Calculated properties

## ZrSiO4 (space group I41/amd), Mn on Si's site
DFT-r2SCAN results
shortest Mn–O separation, defect charge -1: 1.82 Å
off-centre displacement of the Mn atom at charge -1: 0.00 Å
shortest Mn–O separation, defect charge -2: 1.89 Å
off-centre displacement of the Mn atom at charge -2: 0.00 Å

## reconstructed clean C54-TiSi2(001) after adsorption of 5.1 S per nm², 1.57 nm² slab cell
r2SCAN+rVV10 results
remark: a rebuilt layer, which a real surface needn't reach; from a provisional projection
mean Ti–S ICOHP for added S bonded to 2 Si and 2 Ti: -1.12 eV
mean ICOBI(S–Ti) bond order, added S bonded to 2 Si and 2 Ti: 0.26
S–Si ICOHP averaged over added S coordinated to 2 Si and 2 Ti: -4.86 eV
mean Si–S bond order ICOBI for added S bonded to 2 Si and 2 Ti: 0.67

## second activated complex formed as HCl splits the aluminum–antimony bond of AlCl2(H2O)-SbH2 (a cluster mimicking AlSb) in aqueous solution, 3 further explicit waters, etchant at 1 mol/L, its parts already together, direct path with no adduct; at this point: Al-Cl forms and Al-Sb breaks
B3LYP-D4/C-PCM results
length of the Al–Sb bond to the leaving group: 2.804 Å
unsigned wavenumber of the imaginary mode: 53 1/cm
d(Al–Cl) of the forming bond: 3.443 Å
forming bond–leaving group bond angle: 65 °

## alpha-quartz SiO2, aluminum-lithium pair (Al_Si–Li_i), charge -1, spin 1/2, about C1 symmetry, nucleus: Si with 4 O at 1.63 to 1.70 Å and 1 Li at 2.62 Å, 2.65 Å from the atom with the most spin
DD-PBE0 on HSE06 geometries results
remark: this charge is never the stable one; the isotropic part lacks core polarization
A_iso(²⁹Si): -86.3 MHz
²⁹Si anisotropic hyperfine parameter b (with A∥ = a + 2b): -13.1 MHz

## Si(100)-2×1 saturated with one OH and one H per dimer (OH groups aligned on one side of the row), band of the rock of CH3 bonded to C (mixed with the rock of CH3 bonded to N; the highest in wavenumber of 3 such; 2 modes per cell) at the reacting site after the step O-H* + Hf(NEtMe)4 → O-Hf(NEtMe)3* + HNEtMe, 1.2 nm² per periodic cell
r2SCAN+rVV10 results
remark: not checked against measurements; the product may have lower forms
IR intensity per cell with the field normal to the surface: 9.5 km/mol

## MoBr4* + Si* → MoBr3* + SiBr* on the Si-terminated (10-11) surface of hexagonal MoSi2
harmonic transition-state theory on rev-vdW-DF2 results
remark: this method missed its lab check on barriers; the surface itself rearranges; a much lower path may exist; further bonds break past the saddle
log10 of the forward rate constant in s⁻¹ at 200 °C, per site at unit coverages: -3.0
log10 of the forward rate constant in s⁻¹ at 300 °C, per site at unit coverages: -0.2
log10 of the forward rate constant in s⁻¹ at 400 °C, per site at unit coverages: 1.8
base-10 logarithm of the per-site reverse rate constant in s⁻¹ at 300 °C and unit coverages: -3.1

## HfS2:Cl (space group P-3m1) with Cl substituting 5.56% of S, [Cl_S] = 1.7×10²¹ cm⁻³, bulk layered compound, periodic impurities in the neutral charge state, lattice vectors from r2SCAN+rVV10 before doping, SOC off
HSE06 on r2SCAN+rVV10 geometries results
remark: not checked against measurements
ΔEV on doping (host-core aligned): -0.154 eV
unfolded spectral weight of the valence band maximum: 90 %
proportion of the VBM wavefunction residing on Cl: 1.4 %
CBM shift upon doping, with host-core alignment: -0.065 eV
Bloch character retained by the conduction band edge: 97 %
Cl contribution to the conduction band minimum: 0.4 %

## monoclinic HfO2(-111), bare before 0.8 nm⁻² of HF was added, recoil ejection of Hf from the surface, out-of-plane outward kick to Hf, surface bonds 6 Hf-O and 1 Hf-F, 1.71 Å below the highest atom, 1.31 nm² cell, T 0 K
r2SCAN molecular dynamics results
remark: not checked against measurements; may be off, as the trajectory didn't conserve energy well; it passes close to another atom; from the kinematics of one elastic head-on hit from behind, so not a sputtering threshold
binary-collision lower limit on the He ion energy needed for the threshold recoil: 282 eV
binary-collision lower limit on the Ne ion energy needed for the threshold recoil: 66.3 eV
binary-collision lower limit on the Ar ion energy needed for the threshold recoil: 40.5 eV
binary-collision lower limit on the Kr ion energy needed for the threshold recoil: 27.8 eV
binary-collision lower limit on the Xe ion energy needed for the threshold recoil: 24.8 eV
critical electron-beam energy for recoil ejection: 997 keV

## reaction Rh(MeCp)(chd)* → Rh(chd)* + (MeCp)* on Rh(211) precovered with 1.7 (MeCp) per nm², 1.78 nm² cell, chd: 1,3-cyclohexadiene
rev-vdW-DF2 results
remark: this method missed its lab check on clean surfaces' barriers; the layer has a lower arrangement that the search missed; the barrier may be far too high, as the top wasn't joined to the reactant; no saddle, as the path falls straight to the products
maximum energy along the proposed reaction path, relative to the gas-phase reactant: -2.23 eV

## In-Ga-O in the amorphous phase (In:Ga at. ratio 3:1), Ga atom (bonded to 4 O; 3.10 Å from the defect) at interstitial H (charge +1; as a hydroxyl; nearest metals Ga at 2.2 Å, In at 2.6 Å, In at 3.0 Å, Ga at 3.1 Å and In at 3.2 Å)
HSE06 on r2SCAN geometries results
remark: such values missed their lab check; a learned potential made the glass; the sign means little, as η is near 1
⁷¹Ga quadrupolar coupling constant C_Q: 21.2 MHz

## the third transition state in the aqueous cleavage of the Si-O bond of Si(NH2)2(OH)-OSiH3 (a cluster model of silicon oxynitride) by water (helped by NH3), 3 further explicit waters, etchant at 1 mol/L, associative path; at this point: 2 H transfers
B3LYP-D4/C-PCM results
length of the Si–O bond to the leaving group: 1.665 Å
unsigned wavenumber of the imaginary mode: 1066 1/cm

## gas-phase dissociative ionization e⁻ + P(OH)(OiPr)2 → P(OH)(OiPr)⁺ + OiPr + 2 e⁻
r2SCAN-D4//ωB97X-D3(BJ) results
remark: not checked against measurements
thermochemical reaction threshold ΔE(0 K): 10.32 eV

## dissociation of adsorbed O2 into 2 adsorbed O atoms on Ir(211) at an O precoverage of 9.1 nm⁻², slab cell with a surface area of 1.09 nm²
r2SCAN+rVV10//rev-vdW-DF2 results
remark: the same calculation in rev-vdW-DF2 missed its lab check on clean surfaces' barriers; the layer has a lower arrangement that the search missed; the layer rearranges into a higher form than its reference, and a lower one may exist; the search may have missed a lower arrangement of the layer; any barrier to entering the layer is left out
ETS relative to the gas-phase reactant: -0.88 eV

## a single Cr adatom on W(110)
DFT-PBEsol results
remark: the same calculation in r2SCAN+rVV10 missed its lab check on metal adatoms; functionals disagree on its spin
Eb of the adatom relative to the free atom (negative = bound): -3.758 eV

## Hf0.5Zr0.5O2:Ce (Pca2₁, Ce on 12.5% of cation sites), (111) film, εxx = εyy = +2%, single SQS cell (Hf14Zr14Ce4O64)
r2SCAN+rVV10 results
mean Ce charge state from Bader partitioning, positive for electron loss: 2.42 e
mean Hf charge state from Bader partitioning, positive for electron loss: 2.73 e

## beta-Si3N4, oxygen-oxygen pair (O_i–O_i), spin-polarized, total moment 1 μB at charge state -1 and 0 μB at charge state -2
DD-r2SCAN results
mass-weighted atomic displacement between the relaxed -1 and -2 charge states: 3.10 amu^½ Å
largest single-atom relaxation between charge states -1 and -2: 0.46 Å

## clean Cu(111) surface, one impact of a neutral 50 eV Ar atom, normal incidence, impact parameters 1.39 Å and 1.43 Å to two topmost Cu atoms, T = 0 K
RPBE on r2SCAN geometries results
remark: not checked against measurements; a longer run might end differently; one trajectory, not a mean
residual energy change ΔE (relaxed slab and departed species at rest minus unperturbed slab and free projectile): 1.38 eV

## a shorted capacitor of tetragonal (P4mm) PbTiO3 (001) on SrO-ended SrRuO3(001) and under Pd(001), 17 cation planes thick, ending in TiO2, cubic perovskite SrRuO3 and fcc Pd strained to fit the film, abrupt single-domain model, polarized toward the top interface
spin-polarized r2SCAN+rVV10 on geometries relaxed without spin results
remark: the same calculation in HSE06 missed its lab check; sensitive to spin; a band edge is near the Fermi level in r2SCAN+rVV10, so carriers may spill into the film
n-type Schottky barrier with polarisation pointing away from the interface: 1.29 eV
φBn at the interface where P points from the film into the electrode: 0.01 eV
p-type SBH (polarization away from the interface): 0.62 eV
Φp (P pointing toward the interface): 1.91 eV

## gas-phase ligand exchange between SnCl4 and GeH4 to form SnHCl3 and GeH3Cl
ωB97M-V//ωB97X-D3(BJ) results
Eckart tunnelling correction κ for the highest-energy TS at 100 °C: 1.1
Eckart tunnelling correction κ for the highest-energy TS at 200 °C: 1
Eckart tunnelling correction κ for the highest-energy TS at 300 °C: 1
Eckart tunnelling correction κ for the highest-energy TS at 400 °C: 1

## H-terminated Ge(001)-(2×1) except at the reaction site, reaction SbCl3(g) → SbCl2* + Cl* (dissociative adsorption) at the two atoms of one dimer (bare Ge and bare Ge), in-plane supercell area 2.56 nm²
r2SCAN+rVV10 results
ZPE correction to the adsorption energy of the unreacted adsorbed state: 0.01 eV
zero-point energy correction to the reaction energy from the separated reactants to the product: 0.03 eV

## cation-terminated In0.5Ga0.5As(001) capped with Al2O3, Ga dangling bond (backed by two As and one O) with Si in place of the Ga (charge +2; 0.9 Å into the In0.5Ga0.5As from the interface; nearest its centre are Si at 0.0 Å, O at 1.6 Å and As at 2.3 Å) in a stack
PBEsol on HSE06 geometries results
remark: atoms' shifts narrowly missed their lab check; one small model of the interface; the alloy is an ordered stand-in; includes a wider rearrangement of the stack; the defect has rebonded away from its first site
defect-induced initial-state ΔEB(In 3d) for one atom at a distance of 3.9 Å from the defect center: 0.74 eV
defect-induced initial-state ΔEB(O 1s) for one atom at a distance of 3.9 Å from the defect center: 0.32 eV
defect-induced initial-state ΔEB(O 1s) for one atom at a distance of 4.0 Å from the defect center: 0.35 eV
defect-induced initial-state ΔEB(As 3d) for one atom at a distance of 4.1 Å from the defect center: 0.57 eV
defect-induced initial-state ΔEB(In 3d) for one atom at a distance of 4.1 Å from the defect center: 0.40 eV
defect-induced initial-state ΔEB(O 1s) for one atom at a distance of 4.1 Å from the defect center: 0.36 eV

## intermediate in the aqueous cleavage of the Si-O bond of Si(OH)-O at a corner of the cube Si8O12, whose other corners bear H (a cluster model of SiO2) by water (helped by H3PO4), 3 further explicit waters, etchant at 1 mol/L, associative path; at this point: adduct
ωB97M-V/SMD//B3LYP-D4 results
Wiberg bond index of the Si–O bond to the leaving group: 0.50
IAO atomic charge at the Si centre: 1.86 e
leaving O atom charge (IAO): -1.00 e

## beta-Ga2O3, bismuth dopant on a gallium site, Ga(oct) site, charge state 0, [defect] = 1 × 10²⁰ cm⁻³, axes labelled so that b < c < a
HSE06 (partly with r2SCAN force constants) + T-matrix and Boltzmann transport results
remark: the same calculation in r2SCAN missed its lab check
lattice contribution to the thermal conductivity parallel to a at 300 K: 8.29 W/m·K
κL along b at 300 K: 13.7 W/m·K
lattice thermal conductivity perpendicular to the ab plane at 300 K: 11.0 W/m·K

## cleavage of the Sn–O bond by HCl in water for the Sn(OH)2F-OSn(OH)3 cluster model of SnO2, explicit solvation by 3 extra waters, 1 molar etchant in preassociated form, bond from metal to entering group formed first
PBE0-D3(BJ)/SMD//B3LYP-D4 results
remark: this method missed its lab check; the metal has fewer neighbors than in many solids, so may react far more easily than its film; the metal may hold too few waters; ωB97M-V's barriers on metals are below measured ones; forms with a further bridge, which can be much lower, were left out
ΔG‡ at 25 °C (maximum rise in G from the reactants or any prior minimum): 46.2 kJ/mol
log10 of the per-bond transition state theory rate in s⁻¹ at 25 °C with 1 M preformed etchant complex: 4.7